At the r²SCAN level, Cu4MgYb (F-43m) shows a magnetization M of 0.00 μB per atom.
At the r2SCAN+rVV10 level, AlCsGeSe4 (I-4) shows a magnetization M of 0.00 μB per atom.
According to HSE, Ba2Na2O (Ibam) has a magnetization M of 0.00 μB per atom.
At the r2SCAN+rVV10 level, n = 2 Ruddlesden–Popper Ti2Sr3O7 shows a magnetization M of 0.00 μB per atom.
At the r²SCAN level, PbRa2F6 (Fmm2) shows a magnetization M of 0.00 μB per atom.
According to r²SCAN, Nb2TaN5 (Cmcm) has a magnetization M of 0.00 μB per atom.
At the GGA-PBEsol level, Sn4HgEr4Se11 (C2/m) (remark: 4f moments left out) shows a magnetization M of 0.00 μB per atom.
According to r²SCAN, Zr3Ga7N10 (R3m) has a magnetization M of 0.00 μB per atom.
At the r2SCAN+rVV10 level, Cs3SbS4 (R3m) shows a magnetization M of 0.00 μB per atom.
According to r²SCAN, TmNi2In (Fm-3m) (remark: 4f moments left out) has a magnetization M of 0.00 μB per atom.
At the r2SCAN+rVV10 level, Nb2WSe4Br2 (Cm) shows a magnetization M of 0.00 μB per atom.
According to r²SCAN, SnSrNa2S4 (Fmm2) has a magnetization M of 0.00 μB per atom.
At the r2SCAN+rVV10 level, BeLi4N2 (R-3m) shows a magnetization M of 0.00 μB per atom.
At the r2SCAN+rVV10 level, Ga2Hg3Te5Br2 (P1) shows a magnetization M of 0.00 μB per atom.
At the r2SCAN+rVV10 level, TlLi2Sb (Fm-3m) shows a magnetization M of 0.00 μB per atom.
At the r2SCAN+rVV10 level, RhPtSe2I2 (P2/m) shows a magnetization M of 0.00 μB per atom.